Within r²SCAN, the (10$\bar{1}$1) surface plane of Zr$_{2}$TiN in P6$_{3}$/mmc is found to have a surface energy γ of 1.75 J m⁻².

Within r²SCAN, the (210) surface plane of Al$_{31}$BSb$_{16}$P$_{16}$ in C2 is found to have a surface energy γ of 0.79 J m⁻².

The (110) surface plane of Rb$_{2}$CdSnTe$_{4}$ in I$\bar{4}$2m was studied in r2SCAN+rVV10 (remark: may be polar), where its surface energy γ equals 0.70 J m⁻².

Within r²SCAN, the (1$\bar{2}$1) surface plane of NiHf$_{15}$O$_{32}$ in P1 (no spin) (remark: may be polar) is found to have a surface energy γ of 1.52 J m⁻².

Within r²SCAN, the (110) surface of Li2Ag4In3 in C2/m is found to have a surface energy γ of 0.66 J m⁻².

The (100) surface plane of Dy$_{3}$NSe$_{3}$ in Pnma was studied in r2SCAN+D4, where its surface energy γ equals 0.48 J m⁻².

Within r²SCAN, the (010) surface of Sr2ScGaO5 in Ima2 is found to have a surface energy γ of 1.27 J m⁻².

Within r²SCAN, the (110) surface of spinel CuRh2S4 in Fd-3m is found to have a surface energy γ of 0.96 J m⁻².